DFT results

Calculations on the elementary step cyclo[CCHCHCHCHCH]* ⟶ cyclo[CCCHCHCHCH]* + H* on the Si-terminated (111) facet of TiSi2 in the C54 structure with optB88-vdW//rev-vdW-DF2 (remark: not checked against measurements) yield an energy change of the surface reaction, each species adsorbed on its own of -0.10 eV. With r2SCAN on r2SCAN+rVV10 geometries, we obtain for a surface Ru atom (bonded to 6 Al and 4 Ru, and to 2 C and Co of the adsorbate; 0.3 Å above the adsorbate-free surface's top heavy atom) beside reacted CoCp2 (split into C10H8Co (on Ru) and 2 × H (on Ru)) on bare RuAl(110) (coverage 1.00 per nm²) (remark: other products may be lower) a Ru Bader charge (ground state) of -1.17 e and a Ru Bader charge (core-hole state, incl. hole charge) of -1.09 e. Calculations on O at the coherent interface of Rh(111) with Ru(0001) (most stable interstitial site, one solute atom per 0.75 nm², matched at 1:1 surface cells, rotated by 0°, Ru strained by -0.6% and -0.6%) with r2SCAN meta-GGA (remark: not checked against measurements; an idealized interface, with no sites tried inside the Ru) yield a segregation energy relative to an interstitial site in bulk Rh (negative = favorable segregation) of -0.22 eV. With rev-vdW-DF2//r2SCAN+rVV10, we obtain for the reaction N-H* + MoCl5 → N-MoCl4* + HCl at a full inhibitor layer of butanoic acid (bound by nPrCOOH + NH2* → C4H7O2* + NH3; 4.3 per nm²) on a-Si3N4 with an areal density of 4.3 per nm² for NH2 and 4.3 per nm² for NH (slab cell with a surface area of 1.16 nm²) (remark: not checked against measurements; from a constrained structure, not a true saddle; its edge-sharing tetrahedra may be unusually reactive; one patch of a glass that a learned potential made; the slab has a lower form) an apparent activation energy relative to the separated reactants of 1.31 eV and a ΔE_TS, inhibited minus uninhibited surface, each at its best site of 2.15 eV. Calculations on a Ga atom (bonded to 4 O; 3.18 Å from the defect) at an O vacancy (charge 0; the missing O was bonded to 2 In and 1 Ga; nearest metals In at 1.6 Å, Ga at 1.9 Å, In at 2.0 Å, Ga at 3.2 Å and Ga at 3.2 Å) in amorphous InGaZnO_x (In/Ga/Zn molar ratio 1/3/2) with HSE06 on r2SCAN geometries (remark: such values missed their lab check; a learned potential made the glass; the sign means little, as η is near 1) yield a ⁷¹Ga quadrupole coupling C_Q (eQV_zz/h) of 14.6 MHz. Calculations on adsorbed Sc(C2H5)Cl2 on Al/Sc-terminated Al3Sc(111) with RPBE//rev-vdW-DF2 (remark: the same calculation in rev-vdW-DF2 missed its lab check) yield an E_form using solid Sc and CH4, HCl and H2 gases as references of -2.60 eV. Calculations on the aqueous cleavage of the Si-N bond of Si(NH2)2-NH in the ring Si(NH2)2NH(SiH2NH) (a cluster model of silicon nitride) by water (extra explicit H2O: 3, medium: pure water, mechanism: associative) with DLPNO-CCSD(T)/CBS//B3LYP-D4 plus ωB97M-V/SMD solvation (remark: this method missed its lab check; in ωB97M-V/SMD it lies below a neighboring minimum, so is no barrier from that side) yield a Gibbs free energy of TS3 (Si-N bond cleavage and H transfer) relative to the separated reactants at 25 °C of -12.9 kJ mol⁻¹. Calculations on a Si dangling bond (backed by three C) near the interface of SiO2 on the polar faces of 4H-SiC (0.8 Å into the 4H-SiC from interface 1, the Si face, (0001), of 4H-SiC against SiO2, total charge 0, reaction: Si-H + HF → Si-F + H2) with r2SCAN meta-GGA (remark: one path at one site in one model; not checked against measurements) yield a forward reaction barrier of 1.35 eV, an activation energy for the reverse reaction, E_a,r of 1.97 eV and an energy change of the reaction (products minus reactants) of -0.62 eV. Calculations on wurtzite ZnO alloyed with Mg at 66.7% of the cation sites ((0001) thin film under -2% biaxial strain, one quasirandom Mg32Zn16O48 supercell) with r2SCAN meta-GGA (remark: not checked against measurements) yield a static dielectric constant perpendicular to c at fixed strain of 6.06 and a low-frequency dielectric constant for E ∥ c, clamped cell of 6.88. Calculations on C on Si's site in 4H-SiC (P63mc) (4H polytype, charge 0, on the Si site with 4 C at 1.88 to 1.89 Å, atom: Si with 4 C at 1.88 Å, 5.1 Å from the defect) with r2SCAN ΔSCF (remark: such values missed their lab check; the frozen core may make Si's shifts 10 to 20% too large) yield a silicon 2p core-electron binding energy minus its value at the same site in the defect-free lattice of -0.05 eV, a ΔE_B(Si 2p) relative to the perfect-crystal Si site average of -0.07 eV, an initial-state contribution to the Si 2p core-level shift relative to the same site in the perfect crystal of -0.06 eV and a screening contribution to the Si 2p binding-energy shift with respect to the corresponding site in the pristine crystal of 0.01 eV. Calculations on off-center N_Mo in pentamolybdenum trisilicide (I4/mcm) (Mo 4b site) with r2SCAN + defect scattering theory (remark: not checked against measurements) yield a Tr(Δρ_0)/(3c) (c → 0) of 50.6 μΩ cm per at.%, a residual resistivity increase per at.% of defects along [100], dilute limit of 44.6 μΩ cm per at.% and a specific residual resistivity along the c axis (dilute limit) of 62.6 μΩ cm per at.%. With DFT (PBEsol), we obtain for S on the Ni site at the (101) twin boundary in MnP-type NiSi (one impurity atom per 1.01 nm²) (remark: not checked against measurements; the fracture surfaces are metastable) a change in ideal work of separation per segregant atom, Rice-Wang thermodynamic model, segregant remaining at its as-fractured site (negative if embrittling) of -2.35 eV. Calculations on a surface Al atom (bonded to 4 N, and to Mg of the adsorbate; 0.9 Å below the adsorbate-free surface's top heavy atom) beside intact adsorbed MgCp2 on bare AlN (10-10) substrate (adsorbate coverage of 1.08 per nm²) with r2SCAN ΔSCF on r2SCAN+rVV10 geometries (remark: its lab check passed, but had no case like this; partly dissociated, with a bond stretched by over 18%; its calibration, in a metal, may not carry over) yield an Al 2p3/2 core ionization energy (relative to the vacuum level of the surface with no adsorbate, calibrated using one experimental peak) of 77.44 eV. Calculations on HfCl(g) + e⁻ → Hf(g) + Cl⁻(g) with r2SCAN-D4//ωB97X-D3(BJ) (remark: not checked against measurements; an atom's spin-orbit lowering may be too small) yield a thermochemical onset at 0 K of 1.54 eV. Calculations on Na_In point defect in suspended monolayer InSe with dielectric-dependent range-separated hybrid r2SCAN (remark: the same atoms are lower as another defect; one charge is never the lowest in HSE06 (negative U); such values missed their lab check) yield a (2+/+) double donor level above the valence band of 0.60 eV, a (2+/+) double donor level below the conduction band of 2.58 eV and an absolute (+2/+1) transition level (vacuum level = 0) of -6.35 eV. With LAK on r2SCAN geometries, we obtain for a Ga atom (bonded to 5 O at 1.89 to 2.00 Å) in amorphous ternary oxide containing indium and gallium in a mole ratio of 3 to 1 (melt-quench model no. 1, without defects) (remark: such values missed their lab check; a learned potential made the glass; the sign means little, as η is near 1) a ⁷¹Ga quadrupole coupling C_Q (eQV_zz/h) of 24.6 MHz. With RPBE ΔSCF on r2SCAN+rVV10 geometries, we obtain for a C atom (in C3H5O2; bonded to 3 H and C) of reacted EtCOOH (split into C3H5O2 (on Ti) and H (on Ti)) on bare TiN (100) substrate (adsorbate coverage of 0.86 per nm²) (remark: not checked against measurements; other products may be lower; the hole is probably overscreened in this small cell; a charge-transfer final state, so the main line may lie higher) a ΔBE (C 1s, adsorbate-free surface WF added) vs. C bonded to 3 H and C in EtCOOH gas of -2.20 eV. With HSE06 on r2SCAN geometries, we obtain for an O atom (bonded to 1 In and 3 Zn; to 1 In and 4 Zn without the defect; 2.88 Å from the defect) at an O vacancy holding one H (charge +1; as H on metal; the missing O was bonded to 2 In, 1 Ga and 1 Zn; nearest metals In at 2.0 Å, In at 2.2 Å, Ga at 2.3 Å, Zn at 2.9 Å and Ga at 3.3 Å) in amorphous InGaZnO_x (In/Ga/Zn molar ratio 3/1/2) (remark: such values missed their lab check; a learned potential made the glass) a C_Q(¹⁷O) of 1.81 MHz. Calculations on a C atom (bonded to 2 H, C and I) of intact adsorbed EtI on HfO2 (amorphous, 6.7 surface OH per nm²) (adsorbate coverage of 0.84 per nm²) with PBEsol ΔSCF on r2SCAN+rVV10 geometries (remark: not checked against measurements; one small patch, and a learned potential made the glass) yield a core-level C 1s binding-energy shift (relative to C bonded to 2 H, C and I in gaseous EtI) of -1.42 eV. With DFT (PBEsol), we obtain for Pca2₁ Hf0.5Zr0.5O2 with 6.25% Ga on cation sites, compensated by vacancies on 1.56% of O sites (0 GPa, one Hf15Zr15Ga2O63 quasirandom supercell, spatially uniform +P to −P switching, tetragonal pathway) (remark: not checked against measurements; the tetragonal structure is distorted) a ferroelectric switching barrier of 43.1 meV per formula unit, an end-point energy difference of the switching path (final minus initial) at fixed dopant arrangement of 32.4 meV per formula unit and a ½ΔP on switching, c-axis component of 45.6 μC cm⁻². Calculations on Si-Ge bond breaking by HF2⁻(aq) in SiGe modeled as a SiH2F-GeH3 cluster (3 additional explicit water molecules, 1 M etchant, associative mechanism) with r2SCAN-D4/SMD//B3LYP-D4 (remark: this method missed its lab check; ωB97M-V's barriers for Ge and SiGe are far above those from measured etch rates) yield a Δ‡G at 25 °C (greatest increase from the reactants or any preceding local minimum) of 45.3 kJ mol⁻¹ and a log10 of the Eyring rate constant per bond (s⁻¹) at 25 °C and 1 M etchant of 4.9. With RPBE//rev-vdW-DF2, we obtain for adsorbed CH3F on Si-terminated CoSi2(111) (remark: the same calculation in rev-vdW-DF2 missed its lab check) a ΔE_ads (negative for stable adsorption) of 0.07 eV and a ΔE_f (vs. CH4(g), HF(g), H2(g)) of 1.28 eV. With HSE06 hybrid DFT, we obtain for Fe on Mg's site in MgO (Fm-3m) (in its lowest form at each charge) (remark: not checked against measurements) a relaxation volume ΔV_rel of the +1 charge state, Fermi energy at the valence band edge of 0.5 Å^3 and a defect relaxation volume in charge state +1 at E_F = E_CBM of 10.8 Å^3. With r2SCAN+rVV10 on r2SCAN geometries, we obtain for interstitial Mg in amorphous InGaZnO4 (charge q = +2, average of all cells) (remark: not checked against measurements; a learned potential made the glass) an E_m for migration 10 Å away from the lowest-energy site of 2.42 eV.